Calculated properties

TiWMo2Se4Te4 (space group Cm) was studied in vdW-DF (remark: doubtful: it includes the strain energy of another functional's geometry), where its ΔE$_{mix}$ vs. C2/m WMoSe$_2$Te$_2$ and C2/m TiMoSe$_2$Te$_2$ equals 3.161 meV atom⁻¹.